* amorphous ternary oxide containing indium and gallium in a mole ratio of 1 to 2, Ga atom (bonded to 4 O; 3.92 Å from the defect) at interstitial H (charge -1; as a hydroxyl; nearest metals Ga at 2.5 Å, In at 2.6 Å, Ga at 2.6 Å, In at 2.8 Å and Ga at 2.9 Å): LAK on r2SCAN geometries (remark: such values missed their lab check; a learned potential made the glass; metals trap two of the electrons, and in HSE06 such forms are almost never as stable as charge +1; includes a lasting rearrangement of the glass) nuclear quadrupole coupling constant C_Q of ⁷¹Ga 8.2 MHz
* surface-hydroxylated m-HfO₂(1̄11) (2.3 OH_t and 2.3 OH_br per nm²), N atom (in C9H24HfN3; bonded to 2 C and Hf) of the adsorbed product of the step O-H* + Hf(NEtMe)4 → O-Hf(NEtMe)3* + HNEtMe, θ = 0.76 nm⁻²: HSE06 ΔSCF on r2SCAN+rVV10 geometries (remark: its lab check passed, but had no case like this; the product may have lower forms) N 1s binding energy (referenced to the vacuum level of the adsorbate-free surface, calibrated to one measured line) 402.61 eV